Simulation summary

the study of a defect in HSE06 (with r2SCAN+rVV10's lattice and size correction) run on CaHg2Cd3F12 [#25], H_{i} finished: formation energy of interstitial H⁺ at the valence band maximum (HSE06, relative to H2 gas) = -2.36 eV
the study of a defect in HSE06 (with r2SCAN+rVV10's lattice and size correction) run on HgCdF4 [#123], H_{i} finished: formation energy of interstitial H⁺ at the valence band maximum (HSE06, relative to H2 gas) = -2.47 eV
the study of a defect in HSE06 (with r2SCAN+rVV10's lattice and size correction) run on HgCd2F6 [#174], H_{i} finished: formation energy of interstitial H⁺ at the valence band maximum (HSE06, relative to H2 gas) = -3.00 eV
the study of a defect in HSE06 (with r2SCAN+rVV10's lattice and size correction) run on Al2Ge5O13 [P-1], interstitial H finished: formation energy of interstitial H⁺ at the valence band maximum (HSE06, relative to H2 gas) = -1.79 eV